mBJ run on rhombohedral OSiY in R-3m, No. 166 finished: hole mass (harmonic mean over directions) = 1.196 m_e, median energy of the optical transitions = 4.521 eV
r2SCAN+D3(BJ) run on monoclinic Ge2H4O2SSe in Pc, No. 7, at 1 GPa finished: hole mass (harmonic mean over directions) = 1.014 m_e
DFT (PBEsol) run on rhombohedral Bi4CoRh3S4 in R3, No. 146 (remark: doubtful: the gap is so narrow that the bands may be inverted) finished: hole mass (harmonic mean over directions) = 0.367 m_e
vdW-DF run on scheelite-type strontium tungsten oxide, +3% [001]/[100] shear strain (remark: doubtful) finished: hole mass (harmonic mean over directions) = 3.032 m_e
DFT (r2SCAN) run on tetragonal ordered Mg0.25Hg0.5Zn0.25Te in I-4, No. 82 finished: hole mass (harmonic mean over directions) = 0.196 m_e
r2SCAN+D3(BJ) run on triclinic selenium monosulfide in P1, No. 1, at 6 GPa (remark: doubtful) finished: hole mass (harmonic mean over directions) = 0.251 m_e
DFT (r2SCAN) run on tetragonal ordered BaYO2I0.5Br0.5 in P4mm, No. 99 (remark: doubtful: two programs disagree under PBEsol) finished: hole mass (harmonic mean over directions) = 2.700 m_e
DFT (LDA) run on monoclinic C2H4O2SSe in Pc, No. 7, at 6 GPa finished: hole mass (harmonic mean over directions) = 1.099 m_e
TASK run on rhombohedral Ba2NbO6Tl in R-3, No. 148, +0.8% axial strain in the [0001] direction (remark: doubtful) finished: hole mass (harmonic mean over directions) = 0.695 m_e
MS-B86bl run on hexagonal lithium metaaluminate in P63/mmc, No. 194, at 12 GPa finished: hole mass (harmonic mean over directions) = 1.225 m_e
rMS-RPBEl run on rhombohedral Al4CCl6O in R3m, No. 160, at 1 GPa (remark: doubtful) finished: hole mass (harmonic mean over directions) = 1.545 m_e
DFT (PBEsol) run on AgInOS in P21/c, on the lattice of AgGaOS finished: hole mass (harmonic mean over directions) = 0.930 m_e, median energy of the optical transitions = 4.402 eV
DFT (r2SCAN) run on cubic IrLiSiTi in F-43m, No. 216 finished: hole mass (harmonic mean over directions) = 0.812 m_e
DFT (PBEsol) run on rhombohedral CuS2Sc in R-3m, No. 166 finished: hole mass (harmonic mean over directions) = 0.445 m_e
TM run on monoclinic O8PtTe2 in C2/m, No. 12 (remark: doubtful) finished: hole mass (harmonic mean over directions) = 3.446 m_e
TPSS run on tetragonal BiCa4ClSe2 in I4/mmm, No. 139 (remark: doubtful) finished: hole mass (harmonic mean over directions) = 0.393 m_e
MS1 run on cubic ordered Ba0.5Ca0.5HfO3 in Fm-3m, No. 225, cell parameters taken from BaSrHf2O6 (remark: doubtful) finished: hole mass (harmonic mean over directions) = 1.293 m_e
DFT (r2SCAN) run on tetragonal Hg2InLiS2Se2 in P-4, No. 81, under biaxial strain of +2% in the (001) plane, other dimensions fixed finished: hole mass (harmonic mean over directions) = 0.340 m_e, energy relative to the unstrained cell = 5.609 meV/atom, mean in-plane stress, positive in tension = 1.770 GPa
r2SCAN+D3(BJ) run on C31H19N3 in Cc, at 1.5 GPa finished: hole mass (harmonic mean over directions) = 2.772 m_e
DFT (r2SCAN) run on orthorhombic indium(II) sulfide in Pnnm, No. 58 finished: hole mass (harmonic mean over directions) = 0.554 m_e
DFT (r2SCAN) run on trigonal Cd2HgMg3Se6 in P3m1, No. 156 finished: hole mass (harmonic mean over directions) = 0.373 m_e
DFT (PBEsol) run on triclinic NaO12SbV4 in P-1, No. 2, under biaxial strain of +3% in the (001) plane, other dimensions fixed (remark: doubtful) finished: hole mass (harmonic mean over directions) = 4.944 m_e
r2SCAN+rVV10 run on monoclinic stannous oxalate in C2/c, No. 15, (001) in-plane biaxial strain of -1.5% (remark: doubtful) finished: hole mass (harmonic mean over directions) = 1.373 m_e
DFT (r2SCAN) run on AgNa2AsS4 in Pmn21 finished: hole mass (harmonic mean over directions) = 1.196 m_e